First-principles data

* bare bixbyite In2O3(111), surface In atom (bonded to 6 O; 0.8 Å below the surface's top heavy atom): r2SCAN+rVV10 shortest In–O bond length 2.15 Å, largest bonded In–O distance 2.26 Å